According to DFT (PBE), In₂PTe [Imma] has an electronic density of states near the Fermi level (within about 0.2 eV) of 0.236 states/eV per atom. At the DFT (PBEsol) level, CdIn2GeO6 [P-6m2] shows an electronic density of states near the Fermi level (within about 0.2 eV) of 0.076 states/eV per atom. According to LAK, Pd2Si3 [P-3m1] has an electronic density of states near the Fermi level (within about 0.2 eV) of 0.444 states/eV per atom. At the DFT (PBE) level, Mo₂Rh [Fm-3m] (at 3 GPa) shows an electronic density of states near the Fermi level (within about 0.2 eV) of 1.068 states/eV per atom and a mean magnitude of the group velocity on the Fermi surface of 3.839 10⁵ m/s. According to DFT (r2SCAN), CoNiSn₂ [P-3m1] has an electronic density of states near the Fermi level (within about 0.2 eV) of 0.568 states/eV per atom and a mean magnitude of the group velocity on the Fermi surface of 6.031 10⁵ m/s. According to WC, GaPb₃ [Fm-3m] (remark: doubtful) has an electronic density of states near the Fermi level (within about 0.2 eV) of 0.637 states/eV per atom and a mean magnitude of the group velocity on the Fermi surface of 9.445 10⁵ m/s. According to AM05, Cu₃Fe [Fm-3m] has an electronic density of states near the Fermi level (within about 0.2 eV) of 0.559 states/eV per atom, a mean magnitude of the group velocity on the Fermi surface of 4.231 10⁵ m/s, a DOS spin polarization near EF of -45.50 % and a largest atomic spin magnetic moment of 2.712 μB. At the RPBE level, Ge₂Pt₅RuSi [Pm] (-2% biaxial strain in the (100) plane) shows an electronic density of states near the Fermi level (within about 0.2 eV) of 0.567 states/eV per atom. According to PBE+D3(BJ), fcc Cu (at 16 GPa) has an electronic density of states near the Fermi level (within about 0.2 eV) of 0.282 states/eV per atom and a mean magnitude of the group velocity on the Fermi surface of 11.18 10⁵ m/s. At the DFT (PBEsol) level, PdAg3 [I4/mmm] (+3% uniaxial strain along [001]) shows an electronic density of states near the Fermi level (within about 0.2 eV) of 0.305 states/eV per atom and a mean magnitude of the group velocity on the Fermi surface of 9.616 10⁵ m/s. According to DFT (PBEsol), MnFeCo2Ni4 [Pmm2] has an electronic density of states near the Fermi level (within about 0.2 eV) of 1.082 states/eV per atom, a DOS spin polarization near EF of -4.53 % and a largest atomic spin magnetic moment of 2.733 μB. At the DFT (LDA) level, BFeN₂ [P-3m1] shows an electronic density of states near the Fermi level (within about 0.2 eV) of 0.407 states/eV per atom.